DFT results

Formula; Symmetry; Theory; Result
Zr5Ti7O24; Pc; r²SCAN; elastic stiffness constant C46 0.1 GPa
Tm2O2S; P-3m1; r²SCAN; "elastic stiffness constant C11 237 GPa; elastic stiffness constant C12 101 GPa; elastic stiffness constant C13 85.2 GPa; elastic stiffness constant C33 234 GPa; elastic stiffness constant C44 91.1 GPa; elastic stiffness constant C14 7.4 GPa"
Ir₂CuTe₄; Fd3̄m, no. 227; r²SCAN; "elastic stiffness constant C11 136 GPa; elastic stiffness constant C12 62.3 GPa; elastic stiffness constant C44 25.8 GPa"
HgCu₂SiTe₂Se₂; Fmm2, no. 42; r²SCAN+rVV10; "elastic stiffness constant C44 31.7 GPa; elastic stiffness constant C55 29.9 GPa; elastic stiffness constant C66 15.6 GPa"
GaPd₂Mg₂; Immm, no. 71; r²SCAN; "elastic stiffness constant C11 175 GPa; elastic stiffness constant C12 86.8 GPa; elastic stiffness constant C13 64.3 GPa; elastic stiffness constant C22 210 GPa; elastic stiffness constant C23 46.3 GPa; elastic stiffness constant C33 106 GPa"
Co₂Ag₂F₇; I4₁/amd, no. 141; r²SCAN+U; "elastic stiffness constant C11 139 GPa; elastic stiffness constant C12 69.7 GPa; elastic stiffness constant C13 75.0 GPa; elastic stiffness constant C33 124 GPa; elastic stiffness constant C44 35.8 GPa; elastic stiffness constant C66 23.3 GPa"
PtIr₃B₃; R3̄, no. 148; r²SCAN; elastic stiffness constant C15 47.2 GPa
Ti2SeS3; Pm; r²SCAN+rVV10; elastic stiffness constant C46 -2.0 GPa
La4ZnSi3; Pmm2; r²SCAN; "elastic stiffness constant C11 117 GPa; elastic stiffness constant C12 41.7 GPa; elastic stiffness constant C13 28.4 GPa; elastic stiffness constant C22 105 GPa; elastic stiffness constant C23 46.8 GPa; elastic stiffness constant C33 103 GPa"
K₃SmP₂O₈; P2₁/m, no. 11; r²SCAN; "elastic stiffness constant C44 18.2 GPa; elastic stiffness constant C55 32.3 GPa; elastic stiffness constant C66 24.4 GPa; elastic stiffness constant C15 2.7 GPa; elastic stiffness constant C25 4.5 GPa; elastic stiffness constant C35 3.7 GPa"
Sr₂Fe₂P₃O₁₂F₂; P1̄, no. 2; r²SCAN+U; "elastic stiffness constant C45 -5.0 GPa; elastic stiffness constant C46 3.2 GPa; elastic stiffness constant C56 14.1 GPa"
L21 AlZrNi₂; -; r²SCAN; "elastic stiffness constant C11 229 GPa; elastic stiffness constant C12 131 GPa; elastic stiffness constant C44 29.1 GPa"
AlMnB; C2/m, no. 12; r²SCAN; elastic stiffness constant C46 -12.2 GPa
In₃Zn₃Ti₂; Pmmm, no. 47; r²SCAN; "elastic stiffness constant C11 177 GPa; elastic stiffness constant C12 59.9 GPa; elastic stiffness constant C13 63.4 GPa; elastic stiffness constant C22 172 GPa; elastic stiffness constant C23 59.8 GPa; elastic stiffness constant C33 174 GPa"
Pd₂LuSi₂; I4/mmm, no. 139; r²SCAN; "elastic stiffness constant C11 205 GPa; elastic stiffness constant C12 84.2 GPa; elastic stiffness constant C13 130 GPa; elastic stiffness constant C33 239 GPa; elastic stiffness constant C44 65.2 GPa; elastic stiffness constant C66 43.0 GPa"
Y₇LaO₁₂; C2/c, no. 15; r²SCAN; "elastic stiffness constant C11 236 GPa; elastic stiffness constant C12 111 GPa; elastic stiffness constant C13 91.4 GPa; elastic stiffness constant C22 213 GPa; elastic stiffness constant C23 112 GPa; elastic stiffness constant C33 231 GPa"
RuCeB₂; Pnma, no. 62; r²SCAN; "elastic stiffness constant C11 290 GPa; elastic stiffness constant C12 84.7 GPa; elastic stiffness constant C13 188 GPa; elastic stiffness constant C22 361 GPa; elastic stiffness constant C23 128 GPa; elastic stiffness constant C33 256 GPa"
Nb₄TiZr; P2/m, no. 10; r²SCAN; elastic stiffness constant C46 8.6 GPa
C₁₈H₃₀Ag₆N₄O₁₈S₂; P1̄, no. 2; r²SCAN+rVV10; "elastic stiffness constant C11 106 GPa; elastic stiffness constant C12 13.8 GPa; elastic stiffness constant C13 13.5 GPa; elastic stiffness constant C22 29.6 GPa; elastic stiffness constant C23 17.7 GPa; elastic stiffness constant C33 29.1 GPa"
V₂RhS₄; C2/m, no. 12; r²SCAN; elastic stiffness constant C46 6.4 GPa
HfScLa₂As₄; P2/m, no. 10; r²SCAN; "elastic stiffness constant C11 155 GPa; elastic stiffness constant C12 45.7 GPa; elastic stiffness constant C13 62.4 GPa; elastic stiffness constant C22 154 GPa; elastic stiffness constant C23 62.5 GPa; elastic stiffness constant C33 149 GPa"
Zn₃Au₂Cu₃; Pmmm, no. 47; r²SCAN; "elastic stiffness constant C44 64.6 GPa; elastic stiffness constant C55 62.8 GPa; elastic stiffness constant C66 54.6 GPa"
Ruddlesden-Popper Ti₃Ca₄O₁₀; -; r²SCAN; "elastic stiffness constant C11 269 GPa; elastic stiffness constant C12 106 GPa; elastic stiffness constant C13 123 GPa; elastic stiffness constant C22 250 GPa; elastic stiffness constant C23 116 GPa; elastic stiffness constant C33 285 GPa"
Y3ScAs4; Cmmm; r²SCAN; "elastic stiffness constant C44 45.8 GPa; elastic stiffness constant C55 80.8 GPa; elastic stiffness constant C66 45.8 GPa"
PtTbGe; Pnma, no. 62; r²SCAN; "elastic stiffness constant C44 75.7 GPa; elastic stiffness constant C55 63.9 GPa; elastic stiffness constant C66 47.8 GPa"
AlMg₁₁Ca; C2/m, no. 12; r²SCAN; elastic stiffness constant C46 -0.4 GPa
Pt₂SeS₃; C2/m, no. 12; r²SCAN+rVV10; elastic stiffness constant C46 -23.7 GPa
wurtz-kesterite SnZnLi₂Se₄; -; r²SCAN; "elastic stiffness constant C44 17.3 GPa; elastic stiffness constant C55 15.8 GPa; elastic stiffness constant C66 13.2 GPa; elastic stiffness constant C15 -0.2 GPa; elastic stiffness constant C25 0.0 GPa; elastic stiffness constant C35 0.4 GPa"
AlPt₂Ca; Pmmn, no. 59; r²SCAN; "elastic stiffness constant C44 15.4 GPa; elastic stiffness constant C55 18.6 GPa; elastic stiffness constant C66 47.7 GPa"
DyB₂C₂; P4/mbm, no. 127; r²SCAN; "elastic stiffness constant C11 535 GPa; elastic stiffness constant C12 214 GPa; elastic stiffness constant C13 44.0 GPa; elastic stiffness constant C33 239 GPa; elastic stiffness constant C44 98.2 GPa; elastic stiffness constant C66 184 GPa"
Au₄PdZr; C2/m, no. 12; r²SCAN; "elastic stiffness constant C11 236 GPa; elastic stiffness constant C12 130 GPa; elastic stiffness constant C13 134 GPa; elastic stiffness constant C22 229 GPa; elastic stiffness constant C23 116 GPa; elastic stiffness constant C33 257 GPa"
Heusler SnTiRu₂; Fm3̄m, no. 225; r²SCAN; "elastic stiffness constant C11 391 GPa; elastic stiffness constant C12 142 GPa; elastic stiffness constant C44 122 GPa"